DFT results

We ran PET-MAD-S 1.6 (machine-learned potential) on ZrYSe3 in P2_1/m, monoclinic and found that its volume is 24.3 Å³/atom.

When SnInAg2Ba in Imm2, orthorhombic is calculated with r²SCAN, the volume is 27.1 Å³/atom.

When TiVO4 in P21/m is calculated with GGA-PBEsol, the volume is 15.9 Å³/atom.

When ZnBeGe2As4 in I-4, tetragonal is calculated with WC, the volume is 21.1 Å³/atom.

We ran GGA-PBEsol on GaZn3Ca in I4mm, tetragonal and found that its volume is 18.3 Å³/atom.

When CdRb2O2 in Pbcn, orthorhombic is calculated with GGA-PBEsol, the volume is 20.9 Å³/atom.

When Bi2SrLi4 in R-3m, rhombohedral is calculated with r²SCAN+rVV10, the volume is 24.3 Å³/atom.

We ran r²SCAN-L on ordered Mg0.25Zn0.75Se0.5Te0.5 in Cmm2, orthorhombic and found that its volume is 26.6 Å³/atom.

When AgY4Cd3 in P4/mmm, tetragonal is calculated with r²SCAN, the volume is 25.5 Å³/atom.

We ran PET-MAD-S 1.6+D3(BJ) (machine-learned potential) on Sn2HfS3Se3 in R3, rhombohedral and found that its volume is 24.3 Å³/atom.

When Ga3Y2LaN6 in C2, monoclinic is calculated with r²SCAN, the volume is 14.3 Å³/atom.

When Pd18W2MgLi3 in I4mm, tetragonal is calculated with r²SCAN, the volume is 14.7 Å³/atom.

We ran r²SCAN+rVV10 on Si2Te in Cmcm, orthorhombic and found that its volume is 25.9 Å³/atom.

When AgCu3Hf4Ge8 in I-42m, tetragonal is calculated with PET-OMAD-S (machine-learned potential), the volume is 16.2 Å³/atom.

When Pt2Rh3Ru2 in C2/m, monoclinic is calculated with HSE12s, the volume is 13.7 Å³/atom.

When Ti5MoSi2 in P-4m2 is calculated with PET-MAD-S 1.6 (machine-learned potential), the volume is 15.1 Å³/atom.

When Rb2TeBrCl3I2 in Cm, monoclinic is calculated with HSE, the volume is 38.9 Å³/atom.

When AuRbCsCl in R3m, rhombohedral is calculated with GGA-PBEsol, the volume is 40.3 Å³/atom.

We ran vdW-DF3-opt2 on Sc2SbS in Pmmn, orthorhombic and found that its volume is 21.4 Å³/atom.

When ReW2Mo2S9Te in Cm, monoclinic is calculated with r²SCAN+D3(BJ), the volume is 18.9 Å³/atom.

When IrRuO4 in I4_1md, tetragonal is calculated with HSE, the volume is 10.3 Å³/atom.

When zinc-blende aluminum phosphide is calculated with PET-MAD-S 1.6 (machine-learned potential), the volume is 20.5 Å³/atom.

When ordered CaY2Al0.5Ga0.5O in I4/mmm, tetragonal is calculated with LDA, the volume is 19.9 Å³/atom.

We ran rev-vdW-DF2 on AlTaSe4 in P2/m and found that its volume is 23.3 Å³/atom.

We ran r²SCAN+rVV10 on ordered Ga0.5Al1.5NP in P3m1, trigonal and found that its volume is 15.2 Å³/atom.

When Ta3Sr4LiO12 in Im-3m, cubic is calculated with r²SCAN, the volume is 13.0 Å³/atom.

When TaZr2S5Te in Cm, monoclinic is calculated with r²SCAN+D3(BJ), the volume is 23.2 Å³/atom.

When Y2SSe2 in C2/m is calculated with LDA, the volume is 25.7 Å³/atom.

When ordered SrS0.8Se0.2 in C2/m, monoclinic is calculated with r²SCAN, the volume is 28.2 Å³/atom.

We ran r²SCAN on Bi2CaLi2Na2 in R-3m, rhombohedral and found that its volume is 26.5 Å³/atom.

When GeSSe in Pccm, orthorhombic is calculated with r²SCAN+D3(BJ), the volume is 27.6 Å³/atom.

We ran r²SCAN on ordered AuIn0.5Al0.5Te2 in I-42m, tetragonal and found that its volume is 31.7 Å³/atom.